Simulation summary

borophosphosilicate glass with a 3:2:14 molar ratio of boron to phosphorus to silicon (model composition Si28B6P4O75), one triplet O2 molecule, at one cell's lowest site, centred 3.01 Å from the nearest atom of the undisturbed glass, closest contact O to O 3.05 Å / r2SCAN+rVV10 (remark: not checked against measurements; the glass is a bond-switching model; the search can miss sites where the gas takes an electron or reacts) / insertion energy (from the gas phase, negative when bound) -0.31 eV / solution-energy zero-point correction ΔE_ZPE 0.02 eV
TaC in Fm-3m, No. 225, Mn at the C position, rich limits set by the pure elements or spontaneous vacancies, ignoring other compounds / PBEsol on r2SCAN geometries (remark: not checked against measurements) / Mn impurity formation energy in the Ta-rich limit, referenced to bulk Mn 4.43 eV / Mn impurity formation energy in the C-rich limit, referenced to bulk Mn 4.86 eV